Computed values

Mg at the fcc Cu Σ17(410)[001] symmetric tilt grain boundary, one solute per 0.79 nm² of boundary area by RPBE (remark: the same calculation in r2SCAN missed its lab check) → lowest segregation energy, referenced to a substitutional site in bulk Cu (negative values favour segregation) -0.85 eV